First-principles data

At the r2SCAN+U level, Cu4Mo5O17 (P-1) shows a bulk modulus B of 78 GPa.